Calculations on Ti2AgAu (Pmma) with r2SCAN yield a volume of 16.8 Å³ per atom. With r2SCAN+rVV10, we obtain for SrPuH2Cl8 (C2/m) a volume of 27.0 Å³ per atom. Calculations on CrPo2 (Pnnm) with r2SCAN+rVV10 yield a volume of 28.9 Å³ per atom. Calculations on Nb4AlC2S (P-6m2) with r2SCAN yield a volume of 14.2 Å³ per atom.